Calculated properties

- GaAs in #216, substitutional N on the As site at the As-core 30° Shockley partial, Burgers vector 1/6⟨112⟩, line along ⟨110⟩, glide plane (111), core structure: glide set, with its core atoms paired along the line, one defect per 16.0 Å of line: r2SCAN (remark: not checked against measurements; includes the potential of a charged line, which depends on the cell) transition level above the bulk valence band (0/-2, at the core) 0.41 eV